crystal  space group  method  first-step O2 uptake by mass [%]
As2Rb6Te7  P-1  r2SCAN+rVV10  2.5
Er2CoGe2  C2/m  r²SCAN  2.2
AgCdAs  Pnma  r²SCAN  8.1
CdGe2P2  P1  r²SCAN  17.5
germanium disulfide (GeS2)  P42/nmc  r2SCAN+rVV10  23.4
HgGa4P4Se  R3m  r²SCAN  32.8
Cu2GeSe4Sr  Ama2  r²SCAN  1.1
cesium thallium selenide CsTlSe2  I4/mcm  r2SCAN+rVV10  4.4
DyPt2Al intermetallic  P63/mmc  r²SCAN  0.9
PbBiTe4  P-3m1  r2SCAN+rVV10  4.3
rubidium gold telluride RbAuTe  Cmcm  r2SCAN+rVV10  3.9
Ag2CuAsS4  Pmn21  r²SCAN  1.3